The reaction HfCl4 → HfCl3* + Cl* at a full inhibitor layer of 1,2-ethanedithiol (bound by ethanedithiol → C2H5S2* + ½ H2; 3.2 per nm²), less one molecule per cell, on pristine Ru(0001) (1.57 nm² cell) was studied in r2SCAN+rVV10 (remark: not checked against measurements; from a constrained structure, not a true saddle), where its apparent activation energy relative to the separated reactants equals -2.77 eV, its activation barrier from the adsorbed state equals 0.13 eV and its ΔE_TS, inhibited minus uninhibited surface, each at its best site equals 0.05 eV. The reaction Ru(EtCp)2 → C14H17Ru* + H* (by C-H scission, on the surface's metal atoms; Ru(EtCp)2 = bis(ethylcyclopentadienyl)ruthenium) at a full inhibitor layer of diethyl disulfide (bound by Et2S2 → 2 C2H5S*; 2.8 per nm²), less one molecule per cell, on clean TiN(100) (1.78 nm² cell) was studied in optB88-vdW//r2SCAN+rVV10 (remark: not checked against measurements), where its apparent activation energy relative to the separated reactants equals 1.17 eV, its activation barrier from the adsorbed state equals 2.15 eV and its ΔE_TS, inhibited minus uninhibited surface, each at its best site equals 0.96 eV. Within rev-vdW-DF2//r2SCAN+rVV10, the reaction [C4H9S]* + SiH3(NSi2H6) → NSi2H6* + [C4H9S]SiH3 at a full inhibitor layer of butanethiol (bound by BuSH → C4H9S* + ½ H2; 6.1 per nm²), less one molecule per cell, on pristine W(110) (1.48 nm² cell) (remark: not checked against measurements; the reference layer relaxed to a lower form; the top may be a constrained point on the way into the layer) is found to have an apparent activation energy relative to the separated reactants of 0.90 eV. The reaction O-H* + Hf(NMe2)4 → O-Hf(NMe2)3* + HNMe2 (Hf(NMe2)4 = tetrakis(dimethylamido)hafnium) at a full inhibitor layer of (3-aminopropyl)triethoxysilane (bound by APTES + H* → SiC7H18NO2* + C2H6O; 1.7 per nm²), less one molecule per cell, on amorphous HfO2 with 6.7 OH per nm² (1.19 nm² cell) was studied in rev-vdW-DF2//r2SCAN+rVV10 (remark: not checked against measurements; one patch of a glass that a learned potential made; the reference layer relaxed to a lower form), where its apparent activation energy relative to the separated reactants equals -0.85 eV, its activation barrier from the adsorbed state equals 0.35 eV, its ΔE_TS, inhibited minus uninhibited surface, each at its best site equals 0.82 eV, its adsorbed-product state energy with respect to the isolated reactants equals -1.73 eV and its ΔE, separated reactants → separated products equals -1.26 eV. Within rev-vdW-DF2//r2SCAN+rVV10, the reaction Hf(NMe2)4 → Hf(NMe2)3* + NMe2* (Hf(NMe2)4 = tetrakis(dimethylamido)hafnium) at a full inhibitor layer of isopropanol (bound by iPrOH → C3H7O* + ½ H2; 3.4 per nm²), less one molecule per cell, on pristine Cu(111) (1.48 nm² cell) (remark: not checked against measurements; an unconfirmed saddle; the inhibitors move aside, over an unknown barrier) is found to have an apparent activation energy relative to the separated reactants of 0.71 eV and an activation barrier from the adsorbed state of 1.48 eV. Within HSE06-D3(BJ)//r2SCAN+rVV10, the reaction O-H* + Ir(MeCp)(chd) → O-Ir(MeCp)(chd·H)* (Ir(MeCp)(chd) = (1,3-cyclohexadiene)(methylcyclopentadienyl)iridium) at a full inhibitor layer of (dimethylamino)trimethylsilane (bound by SiMe3(NMe2) + H* → SiC3H9* + C2H7N; 2.8 per nm²) on amorphous SiO2 with 4.1 OH per 100 Å² of surface (1.45 nm² cell) (remark: not checked against measurements; from a constrained structure, not a true saddle; one patch of a glass that a learned potential made; the slab has a lower form) is found to have an apparent activation energy relative to the separated reactants of 5.08 eV, an activation barrier from the adsorbed state of 5.76 eV and a ΔE_TS, inhibited minus uninhibited surface, each at its best site of 5.15 eV.